Computed values

r2SCAN+rVV10 on rescaled rev-vdW-DF2 geometries gives atomic F on the Mo(100) surface (1.3 F atoms/nm², most stable site) (remark: the same calculation in rev-vdW-DF2 missed its lab check on pure metals) a chemisorption energy of F relative to HF(g) − ½ H2(g), negative if exothermic of -1.86 eV. RPBE-D3(0) on r2SCAN+rVV10 geometries gives one N2 molecule on free-standing monolayer 1H-WS2 with two S vacancies, one in each face and as close as they can be (remark: r2SCAN+rVV10 missed its lab check on the few such cases measured; the molecule can also react with the sheet) an adsorption energy E_ads in the physisorbed state (negative when bound) of -0.177 eV.